| Crystal | Theory | Remark | Reaction energy (each species adsorbed separately) [eV] |
|---|---|---|---|
| SiF4* → SiF3* + F* on Si/Ti-terminated Ti5Si3(0001) | r2SCAN+rVV10//rev-vdW-DF2 | not checked against measurements; run without spin, with rev-vdW-DF2's change with spin added; the program warned about an electronic state | -1.46 |